First-principles data

PBEsol predicts that orthorhombic Co5Ag3 [Pmm2, #25] has a net magnetic moment μ of 1.05 μB per atom.

SevenNet-l3i5 (machine-learned potential) gives rhombohedral Ag3Co3Al [R3m, #160] a polycrystalline shear modulus in the Voigt-Reuss-Hill approximation of 30.94 GPa, a Young's modulus (Voigt–Reuss–Hill average) of 85.39 GPa, an elastic stiffness c11 of 188.2 GPa, an elastic stiffness c12 of 107.6 GPa, an elastic stiffness c13 of 71.64 GPa and an elastic stiffness c33 of 192.2 GPa.

vdW-DF2 predicts that tetragonal Rh8Cu [I4/mmm, #139] (P = 12 GPa) has a calculated Eg of 0.00 eV.

DD-RSH-CAM gives cubic CaZrO3 [Pm-3m] a calculated Eg of 6.27 eV.

MACE-MPA-0 (machine-learned potential) predicts that orthorhombic Ag2SnS2Te [Cmc21, #36] has a ΔHf of -0.21 eV/atom.

LDA predicts that C14H14Cl2ZnN2O [P-1] (remark: doubtful) has a hole eff. mass (directional harmonic avg.) of 2.069 m_e.

rVV10 predicts that V4TiSSe9 [P3m1] has a frequency of the lowest Γ-point optical mode (negative values denote imaginary frequencies) of 16.48 cm^-1.

DD-RSH-CAM gives monoclinic NbNO2F6 [C2/m, #12] (P = 1.5 GPa) a calculated Eg of 9.99 eV.

vdW-DF3-opt2 gives rhombohedral AgCuCl6 [R-3, #148] a mean atomic volume of 21.4 A^3/atom.

PBEsol gives TaRhCoPt [Pmmm] a B0 of 281 GPa.

B1WC predicts that tetragonal CsRbPtH4 [I-4m2, #119] has a calculated smallest direct gap of 3.800 eV.

OFR2 predicts that rhombohedral Zn2HfSiO6 [R3, #146] has a mean atomic volume of 9.9 A^3/atom.

PBEsol predicts that orthorhombic NbPd2 [Immm, #71] (P = 9 GPa) has a mean atomic volume of 14.7 A^3/atom.

MACE-MPA-0 (machine-learned potential) predicts that cubic Cu6SnO8 [Fm-3m, #225] (P = 6 GPa) has a mean atomic volume of 12.8 A^3/atom.

r2SCAN gives orthorhombic CdSn2ZnO4 [Cmmm, #65] a mean atomic volume of 14.5 A^3/atom.

r2SCAN predicts that tetragonal Ba2Au3Sn4As [P-4m2, #115] has a calculated Eg of 0.00 eV.